Computed values

SiH3SiH2 adsorbed on Rh(211) | rev-vdW-DF2 (remark: this method missed its lab check; some starts fell apart, so it may be short-lived) | formation energy with SiH$_{4}$(g) and H$_{2}$(g) as reference states: -2.64 eV
Cl-passivated 2×1 Si(100) surface with each dimer atom capped by a single Cl, one impact of a neutral 15 eV Ar atom, incident along the normal, aimed at a point 0.1 Å from the highest Si atom, on a line that passes 0.75 Å from Cl 1.9 Å above the top and 0.10 Å from Si at the top, slab at 0 K, depths below the host's highest atom, negative above it | r2SCAN molecular dynamics (remark: one trajectory, not a mean) | ΔE$_{pot}$ at 58 fs: 3.60 eV | ΔE$_{pot}$ at 99.9 fs: 8.79 eV | ΔE$_{pot}$ at 183.9 fs: 10.38 eV | ΔE$_{pot}$ at 267.9 fs: 8.49 eV | ΔE$_{pot}$ at 351.9 fs: 8.31 eV | ΔE$_{pot}$ at 435.9 fs: 8.07 eV
the gas-phase dissociative electron attachment e⁻ + MoCl(NCMe)2 → MoCl(NCMe)⁻ + MeCN, NCMe: acetonitrile | B2GP-PLYP-D3(BJ)//ωB97X-D3(BJ) (remark: not checked against measurements) | thermochemical threshold at 0 K: -0.29 eV
non-polar orthorhombic (Pbcn) HfO2 with Al on 12.5% of the cation sites and compensating vacancies on 3.12% of the O sites, with the dopants clustered on neighbouring sites, supercell of Hf$_{28}$Al$_{4}$O$_{62}$, σ$_{ij}$ = 0 for all components | DFT-r2SCAN (remark: not checked against measurements) | smallest of the three pseudocubic lattice parameters: 4.871 Å | length of the middle pseudocubic axis: 5.161 Å | length of the longest pseudocubic cell edge: 5.661 Å
process NbI$_{3}$(g) + e⁻ → NbI$_{2}$(g) + I⁺(g) + 2e⁻ | B2GP-PLYP-D3(BJ)//ωB97X-D3(BJ) (remark: not checked against measurements; includes a large, rough spin-orbit shift) | thermochemical threshold at 0 K: 13.35 eV
diffusion of the Si vacancy along the Σ11 (113)[1-10] symmetric tilt grain boundary in fluorite NiSi2 | DFT-PBEsol (remark: not checked against measurements) | ΔE$_{seg}$ (reference: same defect in bulk NiSi$_{2}$, negative = segregation favored): -0.47 eV
the gas-phase reaction NiO → Ni + O | optB88-vdW//PBE0-D3(BJ) (remark: not checked against measurements; a ground state's spin is unsure) | ΔH$_{r}$(T = 298 K): 460.5 kJ mol⁻¹
MeSO3H adsorbed on β-Si3N4(0001) with 6.0 NH2 and 6.0 NH per nm², 0.67 intact molecules per nm² | r2SCAN+rVV10 (remark: at best metastable, as a reacted form is lower in r2SCAN+rVV10) | minimum nonbonded O(ads)···H(surf) distance: 2.39 Å | largest change in S-O bond length on adsorption: 0.011 Å